Computed values

Q: What does transition-state theory on r²SCAN+rVV10 give for one H2O molecule in amorphous Si28B6P4O75 (BPSG, 3 B : 2 P : 14 Si) (at one cell's bottleneck, in a ring of 5 Si, 1 B, 1 P and 7 O atoms, centred 2.12 Å from the nearest atom of the undisturbed glass, closest contact H to O 1.91 Å) (remark: not checked against measurements; the glass is a bond-switching model; a lower path may be missing; uncertain by an order of magnitude or more; a real film may be far more permeable)?
A: The log10 P at 200 °C for that cell (dilute-gas permeability P in mol/(m·s·Pa)) is -16.3, the log10 P at 400 °C for that cell (dilute-gas permeability P in mol/(m·s·Pa)) is -16.0 and the log10 P at 900 °C for that cell (dilute-gas permeability P in mol/(m·s·Pa)) is -15.6.

Q: What does transition-state theory on r²SCAN+rVV10 give for one HF molecule in SiOCN glass (H atomic fraction 11%, model stoichiometry Si40O40N18C10H14) (at one cell's bottleneck, centred 2.16 Å from the nearest atom of the undisturbed glass, closest contact H to N 2.16 Å) (remark: not checked against measurements; the glass is a bond-switching model; may hold only below about 10^0 Pa; for the intact gas, which may also react with the glass; the gas only turns or shifts at the saddle; uncertain by an order of magnitude or more; a real film may be far more permeable)?
A: The log10 P at 25 °C for that cell (dilute-gas permeability P in mol/(m·s·Pa)) is -14.2.

Task: estimate the transition-state theory on r²SCAN+rVV10 result for one NO molecule in phosphosilicate glass with one P to eight Si (modelled as Si32P4O74) (at one cell's bottleneck, in a ring of 9 Si, 1 P and 10 O atoms, centred 1.48 Å from the nearest atom of the undisturbed glass, closest contact N to O 2.53 Å) (remark: not checked against measurements; the glass is a bond-switching model; the search can miss sites where the gas takes an electron or reacts; uncertain by an order of magnitude or more; a real film may be far more permeable).
Answer: log10 P at 25 °C for that cell (dilute-gas permeability P in mol/(m·s·Pa)) -27.6, log10 P at 200 °C for that cell (dilute-gas permeability P in mol/(m·s·Pa)) -23.2, log10 P at 400 °C for that cell (dilute-gas permeability P in mol/(m·s·Pa)) -20.9 and log10 P at 900 °C for that cell (dilute-gas permeability P in mol/(m·s·Pa)) -18.4

Q: What does transition-state theory on r²SCAN+rVV10 give for one CH4 molecule in organosilicate glass (SiCOH) with one methyl group to each Si (modelled as Si22C22O33H66) (remark: not checked against measurements; the glass is a bond-switching model; uncertain by an order of magnitude or more; a real film may be far more permeable; in some cells what the saddle joins is unconfirmed, or the top is approximate, as no saddle converged, or the gas only turns or shifts at the saddle, or a lower path may be missing, or one of the path's saddles is unconfirmed, so the barrier may be too low)?
A: The decadic logarithm of the gas permeability coefficient in mol/(m s Pa), low-concentration limit, 25 °C, median of 5 model cells is -20.0, the decadic logarithm of the gas permeability coefficient in mol/(m s Pa), low-concentration limit, 200 °C, median of 5 model cells is -17.8 and the decadic logarithm of the gas permeability coefficient in mol/(m s Pa), low-concentration limit, 400 °C, median of 5 model cells is -16.6.

Task: estimate the transition-state theory on r²SCAN+rVV10 result for one H2O molecule in a-SiN:H with 20 at.% H (Si44N62H26 model) (at one cell's bottleneck, centred 0.76 Å from the nearest atom of the undisturbed glass, closest contact H to H 1.76 Å) (remark: not checked against measurements; the glass is a bond-switching model; for the intact gas, which may also react with the glass; the gas reacts beyond the saddle; uncertain by an order of magnitude or more; a real film may be far more permeable).
Answer: log10 P at 200 °C for that cell (dilute-gas permeability P in mol/(m·s·Pa)) -45.1 and log10 P at 400 °C for that cell (dilute-gas permeability P in mol/(m·s·Pa)) -36.4

Q: What does transition-state theory on r²SCAN+rVV10 give for one Cl2 molecule in low-density amorphous SiO2 (at one cell's bottleneck, in a ring of 9 Si and 9 O atoms, centred 2.82 Å from the nearest atom of the undisturbed glass, closest contact Cl to O 2.96 Å) (remark: not checked against measurements; the glass is a bond-switching model; may hold only below about 10^3 Pa; uncertain by an order of magnitude or more; a real film may be far more permeable)?
A: The log10 P at 25 °C for that cell (dilute-gas permeability P in mol/(m·s·Pa)) is -14.9.

Task: estimate the transition-state theory on r²SCAN+rVV10 result for one HF molecule in a-C:H (36 at.% H, C96H54) (at one cell's bottleneck, in a ring of 26 C atoms, centred 1.44 Å from the nearest atom of the undisturbed glass, closest contact H to C 1.64 Å) (remark: not checked against measurements; the glass is a bond-switching model; uncertain by an order of magnitude or more; a real film may be far more permeable).
Answer: log10 P at 200 °C for that cell (dilute-gas permeability P in mol/(m·s·Pa)) -24.3 and log10 P at 400 °C for that cell (dilute-gas permeability P in mol/(m·s·Pa)) -21.6

Task: estimate the transition-state theory on r²SCAN+rVV10 result for one HF molecule in amorphous hydrogenated silicon with 10 at.% hydrogen content (simulated as H12Si108) (remark: not checked against measurements; a learned potential made the glass; for the intact gas, which may also react with the glass; uncertain by an order of magnitude or more; a real film may be far more permeable; in some cells a lower path may be missing, or another electronic state may be lower, or one of the path's saddles is unconfirmed, so the barrier may be too low).
Answer: decadic logarithm of the gas permeability coefficient in mol/(m s Pa), low-concentration limit, 25 °C, median of 5 model cells -53.7, decadic logarithm of the gas permeability coefficient in mol/(m s Pa), low-concentration limit, 200 °C, median of 5 model cells -39.2 and decadic logarithm of the gas permeability coefficient in mol/(m s Pa), low-concentration limit, 400 °C, median of 5 model cells -31.9

Q: What does transition-state theory on r²SCAN+rVV10 give for one Ne atom in amorphous SiO2 network averaging 1/6 OH group per Si atom (model stoichiometry Si36O75H6) (remark: not checked against measurements; the glass is a bond-switching model; uncertain by an order of magnitude or more; a real film may be far more permeable; in some cells the top is approximate, as no saddle converged)?
A: The decadic logarithm of the gas permeability coefficient in mol/(m s Pa), low-concentration limit, 25 °C, median of 5 model cells is -19.0, the decadic logarithm of the gas permeability coefficient in mol/(m s Pa), low-concentration limit, 200 °C, median of 5 model cells is -17.1 and the decadic logarithm of the gas permeability coefficient in mol/(m s Pa), low-concentration limit, 400 °C, median of 5 model cells is -16.1.

Task: estimate the transition-state theory on r²SCAN+rVV10 result for one CO2 molecule in organosilicate glass (SiCOH) with CH2 as a quarter of its bridges (modelled as Si32C16O48H32) (at one cell's bottleneck, in a ring of 8 Si, 2 C and 6 O atoms, centred 2.06 Å from the nearest atom of the undisturbed glass, closest contact C to H 2.25 Å) (remark: not checked against measurements; the glass is a bond-switching model; may hold only below about 10^4 Pa; uncertain by an order of magnitude or more; a real film may be far more permeable).
Answer: log10 P at 25 °C for that cell (dilute-gas permeability P in mol/(m·s·Pa)) -25.6

Q: What does transition-state theory on r²SCAN+rVV10 give for one Ar atom in amorphous TiO2 (at one cell's bottleneck, centred 1.16 Å from the nearest atom of the undisturbed glass, closest contact Ar to Ti 2.50 Å) (remark: not checked against measurements; a learned potential made the glass; bonds of the glass change; the gas only turns or shifts at the saddle; the barrier is only a lower bound for its path; a lower path may be missing; uncertain by an order of magnitude or more; a real film may be far more permeable)?
A: The log10 P at 25 °C for that cell (dilute-gas permeability P in mol/(m·s·Pa)) is -87.6, the log10 P at 200 °C for that cell (dilute-gas permeability P in mol/(m·s·Pa)) is -60.4 and the log10 P at 400 °C for that cell (dilute-gas permeability P in mol/(m·s·Pa)) is -46.6.

Q: What does transition-state theory on r²SCAN on r²SCAN+rVV10 geometries give for one H2O molecule in amorphous Si2N2O network (remark: not checked against measurements; a learned potential made the glass; may hold only below about 10^2 Pa; for the intact gas, which may also react with the glass; uncertain by an order of magnitude or more; a real film may be far more permeable; in some cells the gas reacts beyond the saddle)?
A: The decadic logarithm of the gas permeability coefficient in mol/(m s Pa), low-concentration limit, 25 °C, median of 5 model cells is -67.7.

Task: estimate the transition-state theory on PBE0-D3(BJ) on r²SCAN+rVV10 geometries result for one triplet O2 molecule in methylated silica glass (SiCOH) with three Si atoms per methyl group (simulation cell Si30C10O55H30) (remark: not checked against measurements; the glass is a bond-switching model; the search can miss sites where the gas takes an electron or reacts; uncertain by an order of magnitude or more; a real film may be far more permeable; in some cells what the saddle joins is unconfirmed, or the top is approximate, as no saddle converged).
Answer: decadic logarithm of the gas permeability coefficient in mol/(m s Pa), low-concentration limit, 25 °C, median of 5 model cells -22.7, decadic logarithm of the gas permeability coefficient in mol/(m s Pa), low-concentration limit, 200 °C, median of 5 model cells -19.6 and decadic logarithm of the gas permeability coefficient in mol/(m s Pa), low-concentration limit, 400 °C, median of 5 model cells -18.0

Task: estimate the transition-state theory on rev-vdW-DF2 on r²SCAN+rVV10 geometries result for one N2 molecule in porous organosilicate glass (SiCOH) with two methyl groups to three Si (modelled as Si27C18O45H54) (remark: not checked against measurements; the glass is a bond-switching model; may be far too high, as there is hardly a barrier; uncertain by an order of magnitude or more; a real film may be far more permeable; in some cells a lower path may be missing, or the top is approximate, as no saddle converged, or what the saddle joins is unconfirmed).
Answer: decadic logarithm of the gas permeability coefficient in mol/(m s Pa), low-concentration limit, 25 °C, median of 5 model cells -11.5, decadic logarithm of the gas permeability coefficient in mol/(m s Pa), low-concentration limit, 200 °C, median of 5 model cells -12.0 and decadic logarithm of the gas permeability coefficient in mol/(m s Pa), low-concentration limit, 400 °C, median of 5 model cells -12.2

Task: estimate the transition-state theory on r²SCAN+rVV10 result for one HF molecule in H-free amorphous silicon oxycarbide with 9 at.% C (Si42C10O64 model) (at one cell's bottleneck, in a ring of 8 Si, 2 C and 6 O atoms, centred 1.92 Å from the nearest atom of the undisturbed glass, closest contact H to O 1.54 Å) (remark: not checked against measurements; the glass is a bond-switching model; for the intact gas, which may also react with the glass; uncertain by an order of magnitude or more; a real film may be far more permeable).
Answer: log10 P at 200 °C for that cell (dilute-gas permeability P in mol/(m·s·Pa)) -30.1, log10 P at 400 °C for that cell (dilute-gas permeability P in mol/(m·s·Pa)) -25.7 and log10 P at 900 °C for that cell (dilute-gas permeability P in mol/(m·s·Pa)) -21.3

Q: What does transition-state theory on rev-vdW-DF2 on r²SCAN+rVV10 geometries give for one Ne atom in amorphous Si40C44H60 (SiC:H, [H] = 42 at.%) (remark: not checked against measurements; the glass is a bond-switching model; uncertain by an order of magnitude or more; a real film may be far more permeable)?
A: The decadic logarithm of the gas permeability coefficient in mol/(m s Pa), low-concentration limit, 25 °C, median of 5 model cells is -31.4, the decadic logarithm of the gas permeability coefficient in mol/(m s Pa), low-concentration limit, 200 °C, median of 5 model cells is -24.9 and the decadic logarithm of the gas permeability coefficient in mol/(m s Pa), low-concentration limit, 400 °C, median of 5 model cells is -21.6.

Task: estimate the transition-state theory on r²SCAN+rVV10 result for one Ne atom in Si36N22C28H54 model of a-SiCN:H at 39 at% H (at one cell's bottleneck, in a ring of 12 Si, 5 C and 7 N atoms, centred 1.75 Å from the nearest atom of the undisturbed glass, closest contact Ne to H 2.01 Å) (remark: not checked against measurements; the glass is a bond-switching model; uncertain by an order of magnitude or more; a real film may be far more permeable).
Answer: log10 P at 25 °C for that cell (dilute-gas permeability P in mol/(m·s·Pa)) -25.4, log10 P at 200 °C for that cell (dilute-gas permeability P in mol/(m·s·Pa)) -21.1 and log10 P at 400 °C for that cell (dilute-gas permeability P in mol/(m·s·Pa)) -18.9

Q: What does transition-state theory on r²SCAN on r²SCAN+rVV10 geometries give for one NH3 molecule in amorphous SiBCN with 8% H (modelled as Si28B24N54C8H10) (remark: not checked against measurements; the glass is a bond-switching model; may hold only below about 10^-8 Pa; for the intact gas, which may also react with the glass; uncertain by an order of magnitude or more; a real film may be far more permeable; in some cells the gas only turns or shifts at the saddle, or the barrier is only a lower bound for its path, or a lower path may be missing, or counted from a lower form of the glass)?
A: The decadic logarithm of the gas permeability coefficient in mol/(m s Pa), low-concentration limit, 25 °C, median of 5 model cells is -32.0.